First-principles data

- yttrium gallium tin silicide (YGaSnSi) (P4/mmm, #123): SevenNet-l3i5 (machine-learned potential) bulk elastic modulus 56 GPa
- MnPt2 (Pnma): MACE-MPA-0 (machine-learned potential) bulk elastic modulus 199 GPa
- CdLa5S8 (I-4): DFT (r2SCAN) bulk elastic modulus 65 GPa
- strontium lead telluride (SrPb2Te3) (P-3m1, #164): DFT (PBEsol) bulk elastic modulus 41 GPa
- MnRu2Li intermetallic (Fm-3m, #225): DFT (PBEsol) (remark: not the ground state) bulk elastic modulus 210 GPa
- ZrPdAg intermetallic (I4mm, #107): MACE-MPA-0 (machine-learned potential) bulk elastic modulus 135 GPa
- cesium hexafluorobromate (R-3m, #166): DFT (PBEsol) bulk elastic modulus 11 GPa
- Ti5WRu4 (P4/mmm), on the lattice of V5WRu4: DFT (PBEsol) bulk elastic modulus 310 GPa
- divanadium carbide (P-3m1, #164): DFT (r2SCAN) bulk elastic modulus 239 GPa
- Sn3SeTe2 (P-3m1), on the lattice of Ge3SeTe2: r²SCAN+rVV10 (remark: doubtful: differences from other cells or methods may come from unequal k-meshes, smearings or other settings) bulk elastic modulus 90 GPa
- Au2Se (P-3m1): DFT (r2SCAN) bulk elastic modulus 107 GPa
- Ti6RuCu intermetallic (I4/mmm, #139): PET-MAD-S 1.6 (machine-learned potential) bulk elastic modulus 114 GPa
- Fe2Au6Ag intermetallic (C2/m, #12): MACE-MPA-0 (machine-learned potential) bulk elastic modulus 125 GPa
- ordered Zr2Al0.5In0.5 (Cm, #8): PET-OMat-S (machine-learned potential) bulk elastic modulus 98 GPa
- Al3PAs2 (P-3m1, #164): DFT (r2SCAN) bulk elastic modulus 97 GPa
- H2Cd2O3 (P-3m1, #164): BEEF-vdW bulk elastic modulus 35 GPa